We ran revTPSS on Ti3Nb2AlRu6 [C2/m] (remark: doubtful: it includes the strain energy of another functional's geometry) and found that its energy of mixing from TiNbRu2 and TiAlRu2 in the P4/mmm structure is -62.71 meV/atom.